With LDA, we obtain for Ge3Si5 (Amm2) (+4.5% biaxial strain in the (001) plane) a softest optical mode frequency at q = 0 (negative if unstable) of 83.00 cm^-1.

Calculations on YAlIn2N4 (Pmm2) with mBJ yield a CBM effective mass of 0.17 m_0.